Computed values

formula & case & theory & remark & quadrupole coupling C_Q of ¹⁷O [MHz] & field-gradient asymmetry η \\
\hline
amorphous InGaZnO4 of low density (4.75 g/cm³) & O atom (bonded to 1 In and 2 Zn; 2.98 Å from the defect) at interstitial H (charge +1; as a hydroxyl; nearest metals Zn at 2.4 Å, Ga at 2.5 Å, Zn at 2.7 Å, Zn at 3.3 Å and Zn at 3.3 Å) & r2SCAN meta-GGA & such values missed their lab check; a learned potential made the glass; includes a lasting rearrangement of the glass & 5.69 & 0.11 \\